First-principles data

Crystal, Symmetry, Case, Method, Remark, Result
clean Mo(110) surface, -, "MoCl5 adsorbed on a full inhibitor layer of ethanethiol (bound by EtSH → C2H5S* + ½ H2; 5.9 per nm²), supercell area of 1.54 nm²", rev-vdW-DF2//r2SCAN+rVV10, "not checked against measurements; the adsorbed precursor is ionized, so this holds only at about one per cell", "adsorption energy of the intact molecule, negative when bound -2.09 eV"
PF3(a) → PF2(a) + F(a) on IrAl(110)-Al/Ir, -, -, r2SCAN+rVV10//rev-vdW-DF2, not checked against measurements, ΔE_rxn (species adsorbed separately) 0.01 eV
Pca2_1 Hf0.5Zr0.5O2 (111) slab in vacuum (2 cation layers), -, "P along c, Hf and Zr ordered on alternate planes, F substituted for 4 O per 45 Å² on each face, 2 F per O removed", one-shot HSE06 on r2SCAN+rVV10 orbitals and geometries, not checked against measurements; it may have no barrier to the lower form; only metastable, "ΔIP vs. bare film (bulk VBM reference, mean of both surfaces) 2.71 eV"
TiO2 in the amorphous state, -, "reaction Ti-O + H2 → Ti-H + H-O of one molecule with one Ti-O bond, minimum over the sampled bonds of this type", r2SCAN+rVV10, "barely checked against measurements; a learned potential made the glass; probably about 0.2 eV too low, to judge by coupled cluster on molecules; the search is unsure in glasses with a metal; reducing the cations instead may be far more favourable; the attacked bond doesn't fully break", barrier height ΔE‡ relative to the infinitely separated molecule and glass 1.13 eV
capture of a free electron by vapor-phase FeH(CO) with dissociation to FeH⁻ + CO, -, -, ωB97M-V//ωB97X-D3(BJ), not checked against measurements, 0 K thermochemical limit for the reaction 0.43 eV
GaAl7N8, Cm, "interstitial Zn, an ordered alloy", r2SCAN with HSE06 band edges, a lower state may be missing, no-phonon line energy for hole trapping by the defect in charge state 0 3.56 eV; Franck–Condon shift for hole capture at charge 0 0.94 eV; average phonon energy for hole capture in charge state 0 69 meV; lower limit of the Huang-Rhys parameter for hole capture at q = 0 13.7; crossing-point barrier for nonradiative multiphonon hole capture by the center in charge state 0 1.81 eV; emission bandwidth at 300 K for hole capture by a center of charge 0 0.64 eV
the aqueous cleavage of the P-O bond of PO(OH)2-OSi(OH)3 (a cluster model of phosphosilicate glass) by F⁻, -, "3 further explicit waters, etchant at 1 mol/L, associative path", ωB97M-V/C-PCM//B3LYP-D4, this method missed its lab check; the change with temperature is unreliable, base-10 logarithm of the per-bond Eyring rate in s⁻¹ at 80 °C and an etchant concentration of 1 mol L⁻¹ -3.5
F_O in amorphous In-Ga oxide (In:Ga = 1:1), -, "O position with first-shell Ga at 1.85, 1.88, 2.04 Å in the undefected host, E_F at the CB minimum, (1/2)F2 and (1/2)O2 as energy references", DD-PBE0, a learned potential made the glass; not checked against measurements; one site in one model; includes a lasting rearrangement of the glass, E_f (q = +1) -0.31 eV
wurtzite AlN with 33.3% La on the cation sublattice, -, "(0001) film, ε_xx = ε_yy = -2%, single SQS cell (Al32La16N48), single ferroelectric domain", LDA, not checked against measurements, "33 component of the piezoelectric stress tensor e 0.96 C m⁻²; 31 component of the piezoelectric stress tensor e -0.96 C m⁻²; 15 component of the piezoelectric stress tensor e -0.93 C m⁻²; e31,f -1.37 C m⁻²"
a shorted capacitor of tetragonal (P4mm) PbTiO3 (001) between Pt(001) electrodes, -, "21 cation planes thick, ending in TiO2, fcc Pt strained to fit the film, abrupt single-domain model, planes counted from the interface that the polarization points away from", r2SCAN+rVV10, not checked against measurements, out-of-plane polar cation–anion displacement δ_z in cation plane 1 0.28 Å; out-of-plane polar cation–anion displacement δ_z in cation plane 2 0.42 Å; out-of-plane polar cation–anion displacement δ_z in cation plane 3 0.33 Å; out-of-plane polar cation–anion displacement δ_z in cation plane 4 0.44 Å; out-of-plane polar cation–anion displacement δ_z in cation plane 5 0.33 Å; out-of-plane polar cation–anion displacement δ_z in cation plane 6 0.44 Å
the reaction HCOO* → CO2* + H* on Rh(111) precovered with 11.9 F per nm², -, 1.01 nm² cell, rev-vdW-DF2, "this method missed its lab check on clean surfaces' barriers; the barrier may be too high, as the path starts above the reactants' lowest state; the saddle is mainly another motion than the bond's breaking", transition-state energy relative to the adsorbed reactant 1.07 eV; reverse activation energy relative to the separately adsorbed products 1.55 eV
[Ga(H3SiO4)(H2O)5]²⁺(aq), -, "octahedral, singlet, ligand bound by 1 O, protonated at O ×3; ligand, in any protonation state: silicate", ωB97M-V/SMD//B3LYP-D4 with no outer waters, -, Ga–ligand Wiberg bond order (O donor) 0.59; min. Ga–O(aqua) Wiberg bond order (WBO) 0.37; largest Ga–O(water) Wiberg bond index 0.38
the gas-phase ligand exchange SiHCl3 + AlI3 → SiCl3I + AlHI2, -, -, transition-state theory with Eckart tunneling on r2SCAN-D4//ωB97X-D3(BJ), not checked against measurements, decadic logarithm of the reaction rate constant in cm³ per molecule per second at 100 °C in the high-pressure limit -27.4; decadic logarithm of the reaction rate constant in cm³ per molecule per second at 200 °C in the high-pressure limit -24.8; decadic logarithm of the reaction rate constant in cm³ per molecule per second at 300 °C in the high-pressure limit -23.2; decadic logarithm of the reaction rate constant in cm³ per molecule per second at 400 °C in the high-pressure limit -22.0
reaction Cu(dmap)* → Cu* + dmap* on Cu(111), -, dmap: 1-dimethylamino-2-propoxide, rev-vdW-DF2, this method puts whole depositions too far uphill, ΔE_rxn (species adsorbed separately) 0.28 eV
"supported Cu_5 cluster on NH2- and NH-covered β-Si3N4(10-10) (4.5 and 4.5 per nm², respectively)", -, "most stable configuration found, no reaction with the surface", PBEsol, the same calculation in r2SCAN+rVV10 missed its lab check; may include a change of the surface itself; an atom lies within the surface, energy required to detach a single atom from the cluster onto the bare surface as an isolated adatom 1.89 eV
Ga-doped polar orthorhombic Hf0.5Zr0.5O2 (Pca2₁) with Ga on 6.25% of cation sites and charge-compensating vacancies on 1.56% of O sites, -, "Hf15Zr15Ga2O63 SQS (one configuration), (111) film strained biaxially by +1%, collective polarization reversal, anions crossing the cation planes, Pbcm-mediated", r2SCAN+rVV10, this method missed its lab check; real films switch at far lower fields, "theoretical intrinsic coercivity from the steepest slope of the polarization-reversal path, forward 15.9 MV/cm; intrinsic coercive field from the maximum slope of the switching path, backward 16.1 MV/cm"
gaseous HfFCl⁻, -, anion of: chlorofluorohafnium, ωB97M-V//ωB97X-D3(BJ), -, ground-state multiplicity 2
parallel bilayer of H-MoTe2 midway between AbA BcB and AbA CaC stacking, -, "P_⊥ = 8 GPa, sites bottom → top, anions uppercase", rev-vdW-DF2, not checked against measurements; sensitive to the choice of valence shells, relative enthalpy ΔH with respect to AbA BcB stacking 94.49 meV per unit cell; interlayer separation measured between the facing planes of atoms 2.977 Å
HfSiO4, I41/amd, Mg on Hf's site, HSE06, this charge state isn't settled, "closest magnesium–oxygen distance, charge state +2 1.87 Å; magnesium displacement from the lattice site in the +2 charge state 0.50 Å; closest magnesium–oxygen distance, charge state +1 1.87 Å; magnesium displacement from the lattice site in the +1 charge state 0.38 Å; closest magnesium–oxygen distance, charge state 0 2.00 Å; magnesium displacement from the lattice site in the 0 charge state 0.32 Å"
"a single Ni adatom on bare Ge(100), with buckled dimers (p(2×2))", -, including any reaction with the surface, HSE06+D3(BJ)//r2SCAN+rVV10, "the same calculation in r2SCAN+rVV10 missed its lab check; an atom lies within the surface; it reacts with the surface, and a lower structure may well be missing", "atomic binding energy to the surface, referenced to the atom in vacuum (positive if bound) 2.74 eV"
m-hafnia, -, "Rh(i) center, spin state with total moment 1 μB for defect charge +4 and 0 μB for defect charge +3", r2SCAN, "an unsure charge correction; one charge would lose its carrier to a band; the host also self-traps holes; from an extrapolated curve; such barriers missed their lab check, and real ones can be far lower", "Marcus-theory energy barrier to hole capture, initial charge +3 0.28 eV"
BaTiO3(001) thin-film capacitor (polar tetragonal P4mm phase) with TiN(001) electrodes at zero bias (short circuit), -, "16 cation planes thick, ending in TiO2 below and BaO above, rock-salt TiN strained to fit the film, abrupt single-domain model, at the top electrode", PBEsol on r2SCAN+rVV10 geometries, "the same calculation in r2SCAN+rVV10 missed its lab check; the electrode is strained by up to 6.1%; carriers spilled into the film in r2SCAN+rVV10, so barriers and fields reflect a pinned band edge, not the interface; rough, as the potential in the film isn't linear; includes any change in the interface's bonding", change in electron Schottky barrier height on polarization reversal (P away from minus toward the electrode) -0.29 eV
ScF3(100) (6-fold coordinated site), -, "reaction Sc* + 3 F* + Al(CH3)3(g) → Sc vacancy + ScF2(CH3)(g) + AlF(CH3)2(g) at a top Sc atom (originally bonded to 6 F), cell area 1.62 nm²", RPBE//r2SCAN+rVV10, r2SCAN+rVV10 missed its lab check on which materials etch; includes a rearrangement of the surface; the vacancy's form may be peculiar to r2SCAN+rVV10, energy of the overall reaction per atom removed 4.71 eV
corundum (aluminum oxide), -, "Cu(Al) center, charge -1, spin 1/2, about C1 symmetry, nucleus: O with 3 Al at 1.81 to 1.91 Å and 1 Cu at 1.98 Å, 1.98 Å from the atom with the most spin, mean of 2 alike", PBEsol on HSE06 geometries, -, a_iso(¹⁷O) -11.4 MHz; ¹⁷O axial hyperfine parameter b with A∥ = a + 2b -6.49 MHz; ¹⁷O quadrupolar coupling constant C_Q 2.03 MHz; local spin population from Voronoi analysis 0.033 electrons